Simulation summary

V₂MnCo (space group P4/mmm); vdW-DF-cx; density of states within about 0.2 eV of the Fermi level: 0.898 states/eV per atom; mean Fermi velocity: 2.504 10⁵ m/s; spin polarisation near the Fermi level: 35.88 %; largest spin moment on one atom: 1.036 μB
Ni₂Al₅ (space group P6₃/mmc); optB88-vdW (remark: doubtful: it includes the strain energy of another functional's geometry); formation energy: -0.40 eV per atom
LiLaIn₆ (space group P4/mmm); DFT (PBEsol); lattice constant a: 4.648 Å; lattice constant c: 8.969 Å
GeSi₂N₄ (space group P2₁/m), (010) face, 7.4 Å film; PBE+D3(BJ); ionization energy: 5.82 eV
ZnZrF6 (space group Fm-3m), neutral Zr vacancy, 32-atom cell; DFT (PBE); mean outward shift of the defect site's first shell of neighbours: 0.208 Å; largest shift of a host atom: 0.208 Å
Ga5As4Sb (space group Cm), (010) surface, 8.3 Å film; DFT (PBE); mean distance to the nearest neighbour: 2.500 Å; distance between the film's outermost nuclei: 7.084 Å; shortest distance between two atoms: 2.464 Å
ZnPbNP (space group P3m1); PBE+D3(BJ); density of states within about 0.2 eV of the Fermi level: 0.343 states/eV per atom; mean Fermi velocity: 3.548 10⁵ m/s
WSiC₂ (space group P3m1), nitrogen replacing carbon (next to 3 Si and 1 W), 1 in 18; DFT (PBE) (remark: doubtful: it includes the strain energy of another functional's geometry); substitution energy: -1.14 eV
SiO₂, (0001) film, about 7 Å thick, with S for the outermost O; rSCAN; electron affinity: 4.15 eV
Cd₂HgF₆ (space group Immm); PBE+D3 (remark: doubtful); hole mass (harmonic mean over directions): 3.760 m_e
K₄Se₅S (space group Cm); DFT (PBEsol); longitudinal speed of sound in a polycrystal: 3.086 km/s; transverse speed of sound in a polycrystal: 1.774 km/s; elastic Debye temperature: 190.8 K
Ru₂Al₃ (space group I4/mmm), cadmium replacing aluminum (next to 9 Al and 5 Ru), 1 in 27; DFT (r2SCAN); lattice constant a: 3.078 Å; lattice constant c: 14.42 Å; mean distance from the doped site to its 14 nearest neighbours: 2.819 Å; change in volume per atom: 1.041 %
SnSi₄C₂Ge₃ (space group Cm), neutral interstitial germanium, 30-atom cell, from the pure elements; AM05 (remark: doubtful: it includes the strain energy of another functional's geometry); formation energy: 1.81 eV
TiPdSi₂ (space group Pmc2₁), (010) face, 14.3 Å film; DFT (PBEsol); work function: 4.72 eV
ScGaAl₆N₈ (space group C2/m), neutral nitrogen monovacancy (next to 4 Al, 1 Ga and 1 Sc), 48-atom cell; DFT (PBEsol); mean outward shift of the defect site's first shell of neighbours: -0.007 Å; largest shift of a host atom: 0.222 Å
Zn₂SeTe (space group P2), phosphorus replacing selenium (site 1 of 2), 1 in 6; DFT (PBEsol); theoretical widest gap near the Fermi level: 0.382 eV; theoretical gap between filled and empty levels: 0.000 eV; vs experiment: undoped ZnSe0.5Te0.5 (alloy, F-43m): band gap 2.12 eV